Formula, Case, Functional, Remark, Bond length O-Zn [Å], Bond length O-Sn (to the adsorbate) [Å], Hydrogen-bond length from H to its acceptor (accepted from O) [Å]
hydroxylated wurtzite ZnO(0001) (5.6 bridging OH/nm²), "surface O atom (bonded to Zn, and to Sn of the adsorbate; accepting an H bond from O; 0.5 Å above the adsorbate-free surface's top heavy atom) beside the adsorbed product of the step O-Sn(NMe2)3* + H2O → O-Sn(NMe2)2(OH)* + HNMe2 (earlier: Sn(NMe2)4 binds at O-H and loses NMe2 as HNMe2), areal coverage of 0.92 per square nanometer", r2SCAN+rVV10, the slab has an unscreened polarization field; the product may have lower forms, 1.91, 1.94, 1.94